Computed values

r2SCAN meta-GGA predicts that CsAuSb [C2/m] has a formation energy of -0.54 eV/atom.
r2SCAN meta-GGA predicts that chalcopyrite AuInTe2 has a formation energy of -0.29 eV/atom.
r2SCAN+rVV10 predicts that potassium tetrafluoropalladate(II) [C2/m, no. 12] has a formation energy of -2.41 eV/atom.
r2SCAN+rVV10 predicts that Cl8 Si1 Ta1 [Pm, no. 6] has a formation energy of -1.55 eV/atom.
r2SCAN meta-GGA gives F1 O5 Rh1 V2 [Pmn21, no. 31] a formation energy of -2.23 eV/atom.
r2SCAN meta-GGA predicts that Gd2ThO2N2 [R-3m] has a formation energy of -2.72 eV/atom.
DFT (PBEsol) predicts that Fe1 Mn1 Ru6 [Cmcm, no. 63] has a formation energy of 0.07 eV/atom.
r2SCAN meta-GGA gives C2 Ta1 U2 [C2/m, no. 12] (nonmagnetic calculation) a formation energy of -0.44 eV/atom.